Calculated properties

crystal, symmetry, system, functional, remark, result
GeSi4C4Sn, P3m1, (10-10) plane strained biaxially by +2%, LDA, -, DOS near EF (about ±0.2 eV) 0.120 states/eV per atom
ZrHf2O6, C222, -, PBE, doubtful: it includes the strain energy of another functional's geometry, enthalpy of formation -3.31 eV per atom
Ga3As2Sb, Cm, -, r2SCAN+D4, doubtful: it includes the strain energy of another functional's geometry, enthalpy of formation -0.34 eV per atom
Ge2SeS, Pmc2_1, (001) plane strained biaxially by -1.2%, rev-vdW-DF2, -, maximum distance from Ge to its first-shell neighbors 2.610 Å; lattice strain perpendicular to the (001) planes 0.413 %
Ba2ScNbO6, P4/mmm, "ordered, space group P4/mmm, 67% unlike pairs", PBEsol, -, total-energy difference E − E(ordered Fm-3m) 20.11 meV atom⁻¹
HfC, P6_3mc, -, PBE, doubtful, mean electronic dielectric constant ε∞ 14.26
BaPbTi2O6, I4mm, -, r2SCAN, -, computed Eg^dir 2.553 eV
TaW2MoSe8, Pmm2, -, LDA, doubtful: it includes the strain energy of another functional's geometry, enthalpy of formation -0.69 eV per atom
PbSe, -, "freestanding sheet, biaxial in-plane strain ε = -2%", LAK, doubtful, electron effective mass m* 0.14 m₀
HfSSe, -, freestanding sheet, PBEsol, -, average nearest-neighbour interatomic distance 2.568 Å; thickness between the outermost atoms 3.011 Å; lattice parameter along the a axis 3.647 Å; average of the 6 shortest interatomic distances from the Hf site 2.591 Å
PtPbSeTe, P4/mmm, -, PBEsol, -, DOS near EF (about ±0.2 eV) 0.417 states/eV per atom; G_VRH 31.57 GPa; Young's modulus E in the Hill approximation 83.84 GPa; c11 139.8 GPa; c12 99.48 GPa; c13 19.94 GPa
MgZn2O3, Cmc2_1, (001) plane strained biaxially by +3%, LDA, -, electron effective mass m* 0.23 m₀